SrCaRu₂O₆ [Amm2], neutral oxygen vacancy defect (Vac_O) (site 2 of 4), calculated in a cell of 30 atoms; PBEsol; largest displacement magnitude among host-lattice atoms 0.092 Å